Calculated properties

According to HSE06, N on O's site next to a vacancy of In in InGaZnO4 (P2/m) (with its cations ordered, in its lowest form at each charge) (remark: the supercell may bias an open shell's anisotropy; not checked against measurements) has a biaxial strain coefficient of the formation energy, (001) plane, tensile strain positive, charge state q = 0 of 98 meV/% and a slope of defect formation energy vs. axial tensile strain, uniaxial stress in the [100] direction, q = 0 of 12 meV/%.

At the HSE06 ΔSCF on r2SCAN+rVV10 geometries level, an F atom (in C4F5; bonded to C; F-C 1.30 Å) of reacted hexafluorobutadiene (split into C5H3F5 (with CH3 from the slab, with no bond to the surface) and F (on Si)) on amorphous SiO2 surface at a coverage of 4.1 Si-CH3 groups per nm² (at a coverage of 0.69/nm²) (remark: not checked against measurements; one small patch, and a learned potential made the glass; other products may be lower) shows a F 1s core-level binding energy shift ΔEB referenced to F in the 1.35 Å F–C bond of the free C4F6 molecule of -0.11 eV.

At the r²SCAN level, Hg_{Hf} in m-HfO2 (net charge -2 e) shows a Hf Bader charge averaged over 4 atoms located 3.5 Å from the center of the defect of 2.64 e, a Bader charge of one O atom 3.6 Å from the defect center of -1.29 e, a Bader charge of one Hf atom 3.9 Å from the defect center of 2.62 e and a Bader charge of one O atom 4.6 Å from the defect center of -1.35 e.

According to RPBE ΔSCF on r2SCAN+rVV10 geometries, a C atom (bonded to H, O and 2 C) of intact adsorbed iPrOH on p(2×1)-O/Mo(110) (0.5 ML, threefold hollow) (at a coverage of 0.89/nm²) (remark: not checked against measurements) has a core-level C 1s binding-energy shift (relative to C bonded to H, O and 2 C in gaseous iPrOH, after adding the adsorbate-free surface's work function) of -0.49 eV.

At the harmonic transition-state theory on RPBE//rev-vdW-DF2 level, Al(CH3)3Cl(a) → Al(CH3)3(a) + Cl(a) on the Ru(0001) facet (remark: a bond is so stretched that an adsorbate may be little more than its pieces; the barrier may be far too high, as the path may not begin at the reactant's lowest pose; further bonds break past the saddle) shows a decadic logarithm of the forward rate coefficient in s⁻¹ at 200 °C of 2.1, a decadic logarithm of the forward rate coefficient in s⁻¹ at 300 °C of 4.3 and a decadic logarithm of the forward rate coefficient in s⁻¹ at 400 °C of 5.9.

According to PBEsol on r2SCAN+rVV10 geometries, a slab model of the orthorhombic Pca21 Hf0.5Zr0.5O2 (100) surface (free-standing, 6 cation layers) (polar axis c, Hf and Zr in alternate planes, 1×2 cell, bare, doped with 1 La for Hf and 1 interstitial H per 51 Å² cell, dopants in the outermost cation layer at the face with the lower vacuum level before doping) (remark: not checked against measurements; the doped film is only metastable) has a dopant formation energy with H2O and hexagonal La2O3 as sources and monoclinic HfO2 as sink of -1.867 eV per La and a vacuum-level shift on doping at the face where the level was initially higher minus that at the face where it was initially lower of 0.96 eV.

According to RPBE//rev-vdW-DF2, SiH adlayer on the Si-terminated TaSi2 (10-12) facet (1.53 nm² surface supercell) (remark: not checked against measurements) has an average formation energy per adsorbate at a coverage of 0.7 nm⁻², relative to gas-phase SiH4 and H2 of -0.39 eV, an average formation energy per adsorbate at a coverage of 2.0 nm⁻², relative to gas-phase SiH4 and H2 of -0.47 eV, an average formation energy per adsorbate at a coverage of 3.9 nm⁻², relative to gas-phase SiH4 and H2 of -0.44 eV, an average formation energy per adsorbate at a coverage of 5.9 nm⁻², relative to gas-phase SiH4 and H2 of -0.33 eV and an average formation energy per adsorbate at a coverage of 9.8 nm⁻², relative to gas-phase SiH4 and H2 of -0.10 eV.

According to RPBE//rev-vdW-DF2, the reaction Cu(hfac)2* → Cu(hfac)* + hfac* on Al-terminated θ-CuAl2(001) precovered with 3.8 CH3 per nm² (1.83 nm² cell, hfac: hexafluoroacetylacetonate) (remark: the surface itself rearranges; it may split as it lands; the saddle has no imaginary mode on a rigid slab; the search may have missed a lower arrangement of the layer) has an intrinsic activation energy of the surface step, from the adsorbed reactant of 0.15 eV.

According to a mean-field microkinetic model on rev-vdW-DF2 (worse than guessing on published processes), thermal ALD of CoSi2 on Si-terminated CoSi2(111) using Co(iPr-amd)2 followed by Si3H8 (doses: 10 Pa for 2 s then 100 Pa for 10 s, with 5 s purges, iPr-amd: N,N'-diisopropylacetamidinate) (remark: this model missed its lab check; growth from the precursor alone may be false; the precursor already loosens a ligand as it lands; the model has no sink for the precursor's carbon, so any that stays limits growth; saturation is unsure, as dense layers rebuild the surface; no growth of CoSi2, with solid C favoured; that may be false, as this functional puts deposition too far uphill) has a net GPC (Co, 100 °C) of 0.00 atoms/nm² and a net GPC (Si, 100 °C) of 0.00 atoms/nm².

At the r2SCAN+rVV10 level, the (21-30)-plane 180° domain wall of wz-ZnSe (IDB* structure, kink-kink separation 2.5 cells, kink-mediated wall motion using the existing kinks) (remark: not checked against measurements) shows an EDW of 172.6 mJ/m², a domain-wall migration barrier per unit area of 81.9 mJ/m², an electric field that suppresses the barrier to collective motion of the entire domain wall at 0 K of 24 MV/cm and a polarisation change across the domain wall of 116.6 μC/cm2.

At the rev-vdW-DF2//r2SCAN+rVV10 level, the reaction CH3* + H* → CH4(g) (recombinative desorption) at two top atoms that surface each other across a trough (Si-CH3 and Si-H) on otherwise H-passivated Si(110) surface (surface cell area 1.25 nm²) (remark: not checked against measurements) shows an E_rxn to fully separated products of 1.95 eV, a ΔEr to the adsorbed product state, prior to desorption of 1.84 eV and a product desorption energy of 0.10 eV.

According to r2SCAN+rVV10, a vacancy of Zr in free-standing monolayer ZrNCl (β) (remark: such values missed their lab check) has a (-/0) CTL above the VBM of 1.31 eV, a (-/0) CTL below the CBM of 0.88 eV, a CTL (0/-1) w.r.t. vacuum of -5.64 eV, a (2-/-) CTL above the VBM of 1.98 eV, a (2-/-) CTL below the CBM of 0.21 eV and a CTL (-1/-2) w.r.t. vacuum of -4.97 eV.

At the r2SCAN-D4//ωB97X-D3(BJ) level, the gas-phase dissociative electron attachment e⁻ + NCl2Br → NClBr + Cl⁻ (remark: not checked against measurements) shows a thermochemical threshold at 0 K of -2.21 eV.

At the RPBE//r2SCAN+rVV10 level, the reaction N-MoCl4* + NH3 + NH3 → N-MoCl3(NH2)* + NH3·HCl (co-reactant's ligand exchange; following N-H* + MoCl5 → N-MoCl4* + HCl; the grafted Mo is bonded to one N of the surface; one surface proton has also moved) on (0001) surface of β-Si3N4 covered by 6.0 NH2 and 6.0 NH per nm² (surface cell area 1.50 nm²) (remark: r2SCAN+rVV10 missed its lab check on barriers; the saddle may be that of another motion) shows an activation barrier from the adsorbed state of 0.92 eV, an energy of the transition state above the separated reactants of 0.46 eV and a reverse barrier relative to an intermediate state of 0.64 eV.

According to ωB97M-V//r2SCAN+rVV10, the reaction Al* + 3 F* + CO(g) → Al vacancy + AlF3(CO)(g) at a top Al atom (originally bonded to 2 O and 2 F) on amorphous Al2O3 with 7.2 F/nm² (surface unit cell of 1.11 nm²) (remark: not checked against measurements; one patch of a glass that a learned potential made; the surface is metastable, as it has a lower form) has an overall reaction energy, normalized per atom removed of 2.54 eV.

At the CCSD(T)//PBE0-D3(BJ) level, the gas-phase reaction B(NEt2)3 → B(NHEt)(NEt2)2 + C2H4 (remark: not checked against measurements) shows a HTS − H_reactants at 298 K, single step of 293.1 kJ mol⁻¹.

At the r2SCAN+rVV10 on rescaled PBEsol geometries level, an atomic Cl adsorbate on the (111)-oriented surface of Cu (Fm-3m) (12.4 Å terraces separated by type-A steps on unreconstructed (557), one step-bound Cl for every 7.6 Å of step, each with 2 edge and 1 terrace Cu neighbors) (remark: not checked against measurements) shows an E − E(most stable terrace site) of -0.28 eV.